DFT (r2SCAN) gives Sc4HfAg3 in P4/mmm, tetragonal a bulk modulus of 85 GPa.
r2SCAN+U shifted to the HSE06 gap predicts that AgNiF5 in C2/c, monoclinic has a refractive index at 589 nm (at 54° from c) of 1.74, a refractive index at 589 nm (at 32° from a) of 2.15 and a refractive index at 589 nm (along b) of 3.24.
r2SCAN+U gives Ba2UNbO6 in C2/m, monoclinic a plasma frequency of 1.86 eV, a rms Fermi velocity of 2.83 ×10⁵ m/s, a resistivity times mean free path of 41.9 ×10⁻¹⁶ Ω m², a lowest plasma frequency of 1.27 eV, a highest plasma frequency of 2.13 eV and a resistivity times mean free path along best axis of 31.4 ×10⁻¹⁶ Ω m².
DFT (r2SCAN) gives Fr3ZnF6 in Fm-3m, cubic a wavelength (dip in reflectance) of 750 nm and a reflectance (dip in reflectance) of 0.0 %.
DFT (r2SCAN) predicts that Rb3Y(BO3)2 in P-3m1, trigonal has an electrons per atom (filled shells, Rb 4p) of 5.9, a band centre from the valence band top (filled shells, Rb 4p) of -9.99 eV, an electrons per atom (filled shells, Y 4d) of 1.2, a band centre from the valence band top (filled shells, Y 4d) of -3.31 eV, an electrons per atom (filled shells, B 2p) of 1.1 and a band centre from the valence band top (filled shells, B 2p) of -4.14 eV.
r2SCAN+rVV10 gives ZnAl2Te3Se in P1, triclinic an energy above hull of 13 meV/atom, a cohesive energy of 3.41 eV/atom, a density of 4.79 g/cm³ and a formation energy with spin-orbit coupling of -0.637 eV/atom.
r2SCAN shifted to the HSE06 gap predicts that MnCuAs (copper manganese arsenide) in Pnma, orthorhombic has a refractive index at long wavelengths of 5.02, an electronic permittivity of 25.2, a refractive index at 589 nm of 5.15, a birefringence at long wavelengths of 0.600, a birefringence at 589 nm of 1.215 and an onset of direct absorption at 1 per μm of 0.64 eV.
DFT (r2SCAN) predicts that La5AlSn2 in I4/mcm, tetragonal has a sizes of spin moments (with spin-orbit coupling, La) of 0.14 μB and a net spin moment (with spin-orbit coupling) of 1.77 μB per formula unit.
r2SCAN+U predicts that Ba2ScMoO6 in I4/mmm, tetragonal has a gap slope with pressure of -12.1 meV/GPa, a calculated gap slope with log volume of 1.92 eV, a calculated least direct gap slope with log volume of 1.96 eV, a log moment slope with log volume of 0.42 and a hydrostatic bulk modulus of 159 GPa.
r2SCAN+rVV10 gives CsBa2PaS5 in Immm a nearest neighbours (Pa–S) of 2.60 Å, a nearest neighbours (Ba–S) of 3.09 Å and a nearest neighbours (Cs–S) of 3.86 Å.
hybrid DFT (HSE06) gives CmCoH6 in R-3m, rhombohedral a calculated least direct gap of 2.87 eV and a calculated band gap with spin-orbit coupling of 1.62 eV.
DFT (r2SCAN) gives Ni15PdSb4 in P4/mmm, tetragonal a net spin moment (with spin-orbit coupling) of 1.82 μB per formula unit.
DFT (r2SCAN) gives Zr2TiNi4P4 in Pm, monoclinic a states at the Fermi level per eV per atom of its element (Zr 4d) of 0.31, a states at the Fermi level per eV per atom of its element (Ti 3d) of 0.40, a states at the Fermi level per eV per atom of its element (Ni 3d) of 0.20 and a states at the Fermi level per eV per atom of its element (P 3p) of 0.075.
r2SCAN+U gives Na2LiNpBr6 in R3, rhombohedral a magnetisation of 0.15 T.
r2SCAN+rVV10 predicts that Cs2PtTe2 in Immm, orthorhombic has an electrons per atom (filled shells, Cs 5p) of 6.0, a band centre from the valence band top (filled shells, Cs 5p) of -9.20 eV, an electrons per atom (filled shells, Pt 5d) of 9.1, a band centre from the valence band top (filled shells, Pt 5d) of -2.53 eV, an electrons per atom (filled shells, Te 5s) of 1.8 and a band centre from the valence band top (filled shells, Te 5s) of -10.97 eV.
DFT (r2SCAN) gives Sr2As2O7 (strontium pyroarsenate) in C2/m, monoclinic a nearest neighbours (As–O) of 1.67 Å and a nearest neighbours (Sr–O) of 2.48 Å.
r2SCAN+rVV10 gives C4H5N2O3P in P21/c a mean Bader basin volume (C) of 9.8 Å³, a mean Bader basin volume (H) of 3.9 Å³, a mean Bader basin volume (P) of 3.4 Å³, a mean Bader basin volume (O) of 18.5 Å³ and a mean Bader basin volume (N) of 15.4 Å³.
DFT (r2SCAN) predicts that the 193Ir Mössbauer effect in WNi6Ir in Fmmm, orthorhombic has an isomer shift against Ir metal (Ir) of 1.14 mm/s.
DFT (r2SCAN) predicts that Sr3AlN3 in P21/c has a mean electron effective mass of 0.31 electron masses.
r2SCAN+rVV10 predicts that Rb2ReI2Cl4 in C2/m, monoclinic has a mean Bader basin volume (Rb) of 28.6 Å³, a mean Bader basin volume (Re) of 14.6 Å³, a mean Bader basin volume (I) of 44.5 Å³ and a mean Bader basin volume (Cl) of 31.2 Å³.
DFT (r2SCAN) predicts that Ba2Rh3 in Cmce, orthorhombic has a mean Bader basin volume (Ba) of 25.9 Å³ and a mean Bader basin volume (Rh) of 23.4 Å³.
r2SCAN+rVV10 gives KCuPuSe3 in Cmcm, orthorhombic a field gradient Vzz (K) of -0.29 ×10²¹ V/m², a field gradient's asymmetry (K) of 0.80, a quadrupole coupling size (K) of 0.417 MHz, a highest NQR line (K) of 0.229 MHz, a field gradient Vzz (Cu) of 0.28 ×10²¹ V/m² and a field gradient's asymmetry (Cu) of 0.99.
DFT (r2SCAN) gives ordered Sr0.5Ca0.5Au3 in Pm-3, cubic a states at the Fermi level per eV per atom of its element (Sr 4d) of 0.38, a states at the Fermi level per eV per atom of its element (Ca 3d) of 0.24 and a states at the Fermi level per eV per atom of its element (Au 5d) of 0.049.
DFT (r2SCAN) gives K3Yb(PO4)2 in C2/m, monoclinic an other spins edge below the valence band top of 0.23 eV and an other spins edge above the conduction band bottom of 4.60 eV.